Simulation summary

* AlZn₂MgCa in I4̄m2, ε_biax = +0.75% in the (001) plane: PET-OMat-S (machine-learned potential) (remark: without LO-TO splitting) highest phonon wavenumber at q = 0 (without LO–TO splitting) 261 cm^-1
* Sn2Si7C in R3m: DFT (r2SCAN) frequency of the lowest Γ-point optical mode (negative values denote imaginary frequencies) 53.02 cm^-1
* W₂TaB₆ in R3̄m, uniaxial strain ∥ [112̄0]: -1.5%, transverse dimensions constant: PET-OMAD-S (machine-learned potential) frequency of the lowest Γ-point optical mode (negative values denote imaginary frequencies) 87.32 cm^-1
* Ca₄Na₄AsP₃ in P4̄3m: DFT-PBEsol bulk modulus K 39 GPa
* AlIn₄As₅ in I4̄m2: PET-OMAD-S (machine-learned potential) bulk modulus K 55 GPa
* W₅Ti₃ in Cmmm: hybrid DFT (HSE06) frequency of the lowest Γ-point optical mode (negative values denote imaginary frequencies) 101.3 cm^-1
* La2AgAl7 in P-4m2: DFT-PBEsol frequency of the lowest Γ-point optical mode (negative values denote imaginary frequencies) 53.93 cm^-1, phonon-limited basal-plane resistivity at room temperature 38.91 μΩ-cm, phonon-induced electrical resistivity in the c direction at room temperature 50.52 μΩ-cm, electron-phonon coupling strength λ 0.262, conduction-electron mean free path at room temperature 8.524 nm
* HfNiCuIn in F-43m, -3% biaxial strain in the (001) plane: DFT-PBEsol average volume per atom 15.0 Å^3/atom
* ZrS2 in C2/m: DFT-PBEsol average volume per atom 22.1 Å^3/atom
* PbZrO₄ in I4₁/a: HSE06+BSE 589 nm refractive index with excitonic contributions included 2.631
* Y5InN6 in P2/m: vdW-DF2 orientationally averaged effective hole mass (harmonic average) 0.457 m0
* AlIn₃As₂Sb₂ in Cmm2: hybrid DFT (HSE06) average volume per atom 30.1 Å^3/atom
* Al₅As₂Sb₃ in R3̄m, ε_biax = -1% in the (112̄0) plane: DFT (r2SCAN) density of electronic states g(E) within roughly 0.2 eV on either side of the Fermi level 0.379 states/eV per atom, strain-induced change in total energy 1.497 meV atom⁻¹, mean in-plane stress (negative in compression) -1.172 GPa
* Al₃GaIn₄P₈ in I4̄m2: HISS+SOC calculated E_gap 2.47 eV
* AlPd₅ in C2/m: DFT-PBEsol Θ_D (elastic) 310.9 K
* RbH₂SI in Pmma: DFT (r2SCAN) (remark: without LO-TO splitting) highest phonon wavenumber at q = 0 (without LO–TO splitting) 2535 cm^-1
* Zn₅S₄Se in Imm2: DFT-PBEsol bulk modulus K 76 GPa
* Ti₂HfScO₄ in P2/m: MS0 formation energy from the elements -2.48 eV atom⁻¹
* AlTi₂N in R3̄m: DFT-PBEsol basal-plane resistivity scaling figure of merit (ρ_0λ) 16.37 10⁻¹⁶ Ω m², ρ × λ parallel to the c axis 14.29 10⁻¹⁶ Ω m²
* SnSiGe₂ in R3m, at 1 GPa: GFN1-xTB (tight binding) average volume per atom 25.0 Å^3/atom
* Fe₄V in I4/mmm: TM (remark: doubtful) total magnetic moment per atom 1.54 μB per atom
* HfPd2Al in P4/mmm: PET-OMAD-S (machine-learned potential) average volume per atom 15.7 Å^3/atom
* NaIn3P2Se2 in P-4m2: DD-r²SCANH calculated E_gap 1.93 eV
* La₂ZnBaO₅ in Immm: DFT (r2SCAN) crystal density 6.592 g/cm^3, average distance from each atom to its closest neighbor 2.319 angstrom, length of lattice vector a 3.833 angstrom, b-axis lattice constant 6.080 angstrom, cell length c 12.12 angstrom, ⟨d⟩ from the Zn site to its 2 NNs 1.916 angstrom